Calculated properties

crystal  symmetry  theory  result
BaZn$_2$GaGe  I-4m2, No. 119  PET-MAD-S 1.6 (machine-learned potential)  volume 21.8 Å³/atom
SnZr3SSe7  P3m1  rVV10  bulk modulus 35 GPa